Computed values

With SOGGA, we obtain for La$_5$TlSeS$_3$ (space group Cm, no. 8) a volume of 26 Å3/atom. Calculations on molybdenum oxide tetrachloride (MoOCl$_4$) (space group I4, no. 79) with rev-vdW-DF2 yield a volume of 23 Å3/atom. Calculations on monoclinic distrontium silicate with DFT-PBEsol yield a volume of 14 Å3/atom. Calculations on Mg$_2$RhSi (space group P6$_3$/mmc, no. 194) with DFT-r2SCAN yield a volume of 17 Å3/atom. With DFT-r2SCAN, we obtain for BeZnSe$_2$ (space group Pmc2$_1$, no. 26) a volume of 20 Å3/atom. With DFT-PBEsol, we obtain for Bi$_5$Sb$_3$O$_{14}$ (space group P-1, no. 2) a volume of 15 Å3/atom. With SevenNet-l3i5 (machine-learned potential), we obtain for Zr$_3$Mn$_2$Au (space group P4/mmm, no. 123) a volume of 18 Å3/atom. Calculations on Nb$_2$V$_2$C$_3$ (space group C2/m, no. 12) with DFT-PBEsol yield a volume of 11 Å3/atom. With DFT-r2SCAN, we obtain for Pd6AgZn2 (space group Fmmm) a volume of 15 Å3/atom. With PET-MAD-S 1.6 (machine-learned potential), we obtain for CaMgAgInSe$_4$ (space group I-4, no. 82) a volume of 29 Å3/atom. With DFT-PBEsol, we obtain for V$_2$W$_6$Sn (space group Immm, no. 71) a volume of 16 Å3/atom. Calculations on Hf$_2$CN$_4$ (space group P-3m1, no. 164) with DFT-r2SCAN yield a volume of 12 Å3/atom. With PET-OMat-S (machine-learned potential), we obtain for La2Cu4P3 (space group I-4m2) a volume of 18 Å3/atom. Calculations on BaSrHgBi2 (space group Cmc21) with DFT-r2SCAN yield a volume of 37 Å3/atom. Calculations on Pd2OCl2 (space group I41/amd) with MACE-MPA-0 (machine-learned potential) yield a volume of 22 Å3/atom. With DFT-PBEsol, we obtain for WCo$_2$Al (space group P4/mmm, no. 123) a volume of 12 Å3/atom.